First-principles data

compound  case  theory  remark  result
bare (100) face of TiN  reaction Ru(C6H6)(chd) → Ru(chd)* + C6H6* (and then C6H6 leaves to the gas; Ru(C6H6)(chd) = (benzene)(1,3-cyclohexadiene)ruthenium), 1.16 nm² surface unit cell, gas-phase pressure of 10 Pa  transition-state theory on rev-vdW-DF2//r2SCAN+rVV10  this method missed its lab check on sticking probabilities; a higher saddle may lie on the way; an upper limit; the adsorbed molecule has a nearly broken bond  log10 of the site-normalized net reaction rate in s⁻¹ at 150 °C, with competing channels neglected 4.2; log10 of the site-normalized net reaction rate in s⁻¹ at 250 °C, with competing channels neglected 4.1; log10 of the site-normalized net reaction rate in s⁻¹ at 350 °C, with competing channels neglected 3.9; log10 of the site-normalized net reaction rate in s⁻¹ at 450 °C, with competing channels neglected 3.5
clean W(110) surface  reaction [C5H4N]* + Mo(CO)6 → [C5H4N]Mo(CO)5* + CO at a full inhibitor layer of pyridine (bound by pyridine → C5H4N* + ½ H2; 4.7 per nm²), less one molecule per cell,, 1.48 nm² surface unit cell, gas-phase pressure of 10 Pa  transition-state theory on rev-vdW-DF2//r2SCAN+rVV10  not checked against measurements; from a constrained structure, not a true saddle; other bonds change too; the top may be a constrained point on the way into the layer; with estimated vibrations  log10 of the site-normalized net reaction rate in s⁻¹ at 150 °C, with competing channels neglected -13.4; log10 of the site-normalized net reaction rate in s⁻¹ at 250 °C, with competing channels neglected -11.3; log10 of the site-normalized net reaction rate in s⁻¹ at 350 °C, with competing channels neglected -9.8
a-SiO2 slab with 4.1 surface OH per nm²  reaction Ru(tmm)(CO)3 → Ru(tmm)(CO)2* + CO (Ru(tmm)(CO)3 = tricarbonyl(trimethylenemethane)ruthenium) at a full inhibitor layer of butanoic acid (bound by nPrCOOH + OH* → C4H7O2* + H2O; 3.4 per nm²), 1.45 nm² surface unit cell, gas-phase pressure of 10 Pa  transition-state theory on r2SCAN+rVV10  not checked against measurements; an unconfirmed saddle; one patch of a glass that a learned potential made; the separated products may be too high; the slab has a lower form; with estimated vibrations  log10 of the site-normalized net reaction rate in s⁻¹ at 150 °C, with competing channels neglected -17.5; log10 of the site-normalized net reaction rate in s⁻¹ at 250 °C, with competing channels neglected -14.4; log10 of the site-normalized net reaction rate in s⁻¹ at 350 °C, with competing channels neglected -12.4
a-Si3N4 slab terminated by NH2 (4.3 nm⁻²) and NH (4.3 nm⁻²)  reaction N-H* + HfCl4 → N-HfCl3* + HCl at a full inhibitor layer of butanoic acid (bound by nPrCOOH + NH2* → C4H7O2* + NH3; 4.3 per nm²), less one molecule per cell,, 1.16 nm² surface unit cell, gas-phase pressure of 10 Pa  transition-state theory on optB88-vdW//r2SCAN+rVV10  not checked against measurements; its edge-sharing tetrahedra may be unusually reactive; one patch of a glass that a learned potential made; the slab has a lower form; with estimated vibrations  log10 of the site-normalized net reaction rate in s⁻¹ at 150 °C, with competing channels neglected -6.5; log10 of the site-normalized net reaction rate in s⁻¹ at 250 °C, with competing channels neglected -2.8; log10 of the site-normalized net reaction rate in s⁻¹ at 350 °C, with competing channels neglected -1.9
a-Al2O3 slab with 7.2 surface OH per nm²  reaction [C2H3O2]* + MoCp2H2 → H* + [C2H3O2]MoH(C5H5)2* (MoCp2H2 = bis(cyclopentadienyl)dihydridomolybdenum) at a full inhibitor layer of acetic acid (bound by AcOH + OH* → C2H3O2* + H2O; 5.4 per nm²), less one molecule per cell,, 1.11 nm² surface unit cell, gas-phase pressure of 10 Pa  transition-state theory on HSE06-D3(BJ)//r2SCAN+rVV10  not checked against measurements; from a constrained structure, not a true saddle; one patch of a glass that a learned potential made; the product can fall back, so it assumes a further step that takes 1 s; the reference layer relaxed to a lower form; the slab has a lower form; with estimated vibrations  log10 of the site-normalized net reaction rate in s⁻¹ at 150 °C, with competing channels neglected -27.8; log10 of the site-normalized net reaction rate in s⁻¹ at 250 °C, with competing channels neglected -25.2; log10 of the site-normalized net reaction rate in s⁻¹ at 350 °C, with competing channels neglected -23.4
amorphous HfO2 with 6.7 OH per nm²  reaction Hf(NMe2)4 → HfC8H24N4(H)* (in which the surface's O-H bond parts, with what it took from the surface in brackets; Hf(NMe2)4 = tetrakis(dimethylamido)hafnium) at a full inhibitor layer of hexamethyldisilazane (bound by SiMe3(NHSiMe3) + H* → SiC3H9* + SiC3H11N; 2.5 per nm²), less one molecule per cell,, 1.19 nm² cell, gas at 10 Pa  transition-state theory on HSE06-D3(BJ)//r2SCAN+rVV10  not checked against measurements; a product has no bond to the surface, and might desorb; one patch of a glass that a learned potential made; the product can fall back, so it assumes a further step that takes 1 s; with estimated vibrations  log10 of the site-normalized net reaction rate in s⁻¹ at 150 °C, with competing channels neglected -9.1; log10 of the site-normalized net reaction rate in s⁻¹ at 250 °C, with competing channels neglected -11.4; log10 of the site-normalized net reaction rate in s⁻¹ at 350 °C, with competing channels neglected -12.9
clean Ru(0001) surface  reaction Ru(tmm)(CO)3 → C7H5O3Ru* + H* (by C-H scission; Ru(tmm)(CO)3 = tricarbonyl(trimethylenemethane)ruthenium), 1.01 nm² surface unit cell, gas-phase pressure of 10 Pa  transition-state theory on rev-vdW-DF2//r2SCAN+rVV10  this method missed its lab check on sticking probabilities; assumes that the H is carried off; the adsorbed molecule has a nearly broken bond; with estimated vibrations  log10 of the site-normalized net reaction rate in s⁻¹ at 150 °C, with competing channels neglected 4.2; log10 of the site-normalized net reaction rate in s⁻¹ at 250 °C, with competing channels neglected 4.2; log10 of the site-normalized net reaction rate in s⁻¹ at 350 °C, with competing channels neglected 4.1; log10 of the site-normalized net reaction rate in s⁻¹ at 450 °C, with competing channels neglected 4.1
Si(100)-(2×1), with one H on each dimer atom  reaction Si-H* + SiH3(NSi2H6) → Si-SiH3* + disilazane, 1.18 nm² cell, gas at 10 Pa  transition-state theory on r2SCAN+rVV10  this method missed its lab check on sticking probabilities  log10 of the site-normalized net reaction rate in s⁻¹ at 150 °C, with competing channels neglected -17.3; log10 of the site-normalized net reaction rate in s⁻¹ at 250 °C, with competing channels neglected -14.2; log10 of the site-normalized net reaction rate in s⁻¹ at 350 °C, with competing channels neglected -12.0; log10 of the site-normalized net reaction rate in s⁻¹ at 450 °C, with competing channels neglected -10.5
bare Mo(110)  reaction Mo(PhEt)2 → C16H19Mo* + H* (by C-H scission; Mo(PhEt)2 = bis(ethylbenzene)molybdenum) at a full inhibitor layer of 3-hexyne (bound by hexyne → C6H9* + ½ H2; 3.3 per nm²), 1.54 nm² cell, gas at 10 Pa  transition-state theory on optB88-vdW//r2SCAN+rVV10  not checked against measurements; a structure isn't fully relaxed; assumes that the H is carried off; with estimated vibrations  log10 of the site-normalized net reaction rate in s⁻¹ at 150 °C, with competing channels neglected -13.9; log10 of the site-normalized net reaction rate in s⁻¹ at 250 °C, with competing channels neglected -11.6; log10 of the site-normalized net reaction rate in s⁻¹ at 350 °C, with competing channels neglected -10.1